Simulation summary

Q: What does PBEsol give for orthorhombic Al1 Fe2 Pt3 [Cmmm] (spins alternating (100) planes)?
A: The density of electronic states g(E) within roughly 0.4 eV on either side of the Fermi level is 1.275 states/eV per atom, the maximum site-projected spin moment is 2.851 μB and the energy relative to the ferromagnetically initialized state is 271.3 meV per Fe atom.

Q: What does LDA give for trigonal Mo1 S4 Se4 Ti3 [P3m1] (on the lattice of MoSn3S4Se4)?
A: The density of electronic states g(E) within roughly 0.4 eV on either side of the Fermi level is 0.640 states/eV per atom.

Task: estimate the HISS result for tetragonal Ba2 Co1 N1 Pt1 [P4/mmm] (at 6 GPa).
Answer: density of electronic states g(E) within roughly 0.4 eV on either side of the Fermi level 0.063 states/eV per atom and maximum site-projected spin moment 1.717 μB

Task: estimate the r2SCAN result for tetragonal Cr3 O10 Sr4 [I4/mmm] (-1.6% biaxial strain in the (001) plane) (remark: not the ground state).
Answer: density of electronic states g(E) within roughly 0.4 eV on either side of the Fermi level 0.435 states/eV per atom, spin polarisation near the Fermi level 99.82 %, maximum site-projected spin moment 2.023 μB, strain-induced change in total energy -0.514 meV atom⁻¹ and direction-averaged in-plane stress σip (positive for tension) -1.524 GPa

Task: estimate the mTASK result for orthorhombic Re1 S6 Se2 Ta3 [Imm2] (+3% biaxial strain in the (010) plane).
Answer: density of electronic states g(E) within roughly 0.4 eV on either side of the Fermi level 0.355 states/eV per atom

Q: What does PBEsol give for tetragonal Hf1 Ir1 Sb1 [P42/mmc]?
A: The density of electronic states g(E) within roughly 0.4 eV on either side of the Fermi level is 0.555 states/eV per atom and the energy relative to the ordered F-43m structure is 353.8 meV atom⁻¹.

Q: What does PBEsol give for triclinic Pd1 Pt3 Si4 [P-1] (-3% uniaxial strain along [100])?
A: The density of electronic states g(E) within roughly 0.4 eV on either side of the Fermi level is 0.250 states/eV per atom, the strain-induced change in total energy is 8.996 meV atom⁻¹ and the stress along the uniaxial loading direction (positive for tension) is -6.541 GPa.

Q: What does r2SCAN give for TaMo3Se6Te2 [Cm]?
A: The density of electronic states g(E) within roughly 0.4 eV on either side of the Fermi level is 0.367 states/eV per atom.

Q: What does SCAN give for monoclinic Ge2 Ni1 P3 [Cm] (on the lattice of NiSi2P3)?
A: The density of electronic states g(E) within roughly 0.4 eV on either side of the Fermi level is 0.237 states/eV per atom.

Q: What does r2SCAN give for hexagonal Ga1 Mg2 [P-62c]?
A: The density of electronic states g(E) within roughly 0.4 eV on either side of the Fermi level is 0.317 states/eV per atom.

Q: What does PBEsol give for orthorhombic Au2 Bi1 Sn1 [Amm2] (remark: doubtful)?
A: The density of electronic states g(E) within roughly 0.4 eV on either side of the Fermi level is 0.398 states/eV per atom.

Q: What does HSE06 give for tetragonal Ag1 Cd1 Mg1 Sc3 [I4/mmm] (-2% biaxial strain in the (110) plane)?
A: The density of electronic states g(E) within roughly 0.4 eV on either side of the Fermi level is 0.591 states/eV per atom, the strain-induced change in total energy is 5.804 meV atom⁻¹ and the direction-averaged in-plane stress σip (positive for tension) is -1.928 GPa.